DFT results

formula; symmetry; case; functional; remark; site spin magnetisation (Voronoi-cell integration) [electrons]
diamond cubic Si; Fd-3m; Cr on Si's site, charge -1, spin 3/2, about C3v symmetry, nucleus: Si with 3 Si at 2.32 to 2.36 Å and 1 Cr at 2.43 Å, 2.43 Å from the atom with the most spin, mean of 3 alike; DD-PBE0 on HSE06 geometries; -; -0.085
4H-silicon carbide; -; (O_C–H_i) defect complex, 4H polytype, charge 0, spin 1/2, on the quasi-cubic site of C, about C1 symmetry, nucleus: Si with 4 C at 1.88 to 1.89 Å, 2.96 Å from the atom with the most spin; r²SCAN on HSE06 geometries; this charge is never the stable one; 0.030